reaction Rh(CH2CHCH2)(CO)2(g) + 21/2 H2O2(g) → Rh(s) + 5 CO2(g) + 13 H2O(g)
functional: rev-vdW-DF2
remark: this method missed its lab check, putting depositions too far uphill
electronic reaction energy ΔEr: -33.88 eV
thermodynamic driving force as ΔG of reaction at 200 °C, each gas at 1 bar: -37.91 eV
thermodynamic driving force as ΔG of reaction at 300 °C, each gas at 1 bar: -38.72 eV
thermodynamic driving force as ΔG of reaction at 400 °C, each gas at 1 bar: -39.50 eV

isolated system of one neutral zirconium atom and one neutral lead atom, lowest electronic state found, spin-unrestricted
functional: scalar-relativistic MP2
remark: less sure, as one determinant describes the pair poorly; unlike r2SCAN's
number of unpaired electrons (nα − nβ) at r = 1.8 Å: 0.00

amorphous ternary oxide containing indium and zinc in a mole ratio of 1 to 1, O atom (neighbours Zn at 1.93 Å (which has 4 O), Zn at 1.96 Å (4 O), Zn at 2.01 Å (4 O), In at 2.22 Å (6 O)), defect-free, quenched sample 3, 1 eV broadening, energy scale calibrated to ZnO's measured peak
functional: r²SCAN with a full core hole
remark: not checked against measurements; a learned potential made the glass
σ_peak (O K-edge absorption, 1st of 2 peaks): 0.92 Mb
absolute height of the 2nd of 2 peaks in the oxygen K-edge absorption spectrum: 1.03 Mb

Si-for-Ni substitution at the Σ9 (221)[1-10] STGB of CsCl-type NiAl, one solute atom per 0.74 nm²
functional: PBEsol
remark: not checked against measurements
E_seg,min (from a substitutional site in bulk NiAl, negative if bound): -1.64 eV

structural model 3 of SiO2 on (001)-oriented Si, Si atom (bonded to 1 O at 1.64 Å and 3 Si at 2.32 to 2.35 Å; 3.0 Å from the defect's centre; 2.4 Å into the Si from the interface) at a regular Si-Si bond with added H (charge 0; spin moment 1 μB; 0.5 Å into the Si from the interface) in a stack
functional: PBEsol ΔSCF on HSE06 geometries
remark: atoms' shifts narrowly missed their lab check; one small model of the interface; the mean of any spin-split line; the passivant doesn't stay bonded at the defect; the named bond stays whole, and another breaks; the frozen core made Si's shifts 12% too large in test molecules
ΔBE(Si 2p) vs. the interior mean of defect-free Si: 0.48 eV

formation of the ZnH⁺/Cl⁻ ion pair in electron collisions with free ZnHCl molecules
functional: r²SCAN-D4//ωB97X-D3(BJ)
remark: not checked against measurements
thermochemical threshold at 0 K: 9.14 eV

gaseous RuHCl(CO)3
functional: ωB97X-D3(BJ)
μ: 3.08 D

a-In–Ga–Zn–O with cation ratio In:Ga:Zn = 1:2:1, O atom (bonded to 1 In, 2 Ga and 1 Zn; 3.33 Å from the defect) at an O vacancy (charge 0; the missing O was bonded to 1 In and 2 Ga; nearest metals In at 1.6 Å, Ga at 1.7 Å, Ga at 2.9 Å, In at 3.1 Å and Zn at 3.4 Å)
functional: LAK on r²SCAN geometries
remark: such values missed their lab check; a learned potential made the glass; includes a lasting rearrangement of the glass
nuclear quadrupole coupling constant C_Q of ¹⁷O: -1.75 MHz